How well do first-principles methods describe LaSmSiO5 (P21/c)?

Density: calculated: r2SCAN+rVV10 5.99 g/cm³; r2SCAN 5.82 g/cm³ | experiment: 6.1 g/cm³ (solid solution)